Computed values

PBE gives Rh3Y [Pm-3m, cubic] a volume of 16.5 Å³/atom.
r²SCAN+rVV10 gives BiLaNa2S4 [I-4m2, tetragonal] a volume of 23.9 Å³/atom.